{"compound": "post-reaction complex for the gas-phase ligand metathesis HfI4 + In(CH3)3 → Hf(CH3)I3 + In(CH3)2I", "system": "singlet", "method": "ωB97X-D3(BJ)", "distance between the In and I atoms that become bonded in the reaction [Å]": 2.83, "MBO of the In–I bond that forms in the reaction": 0.53}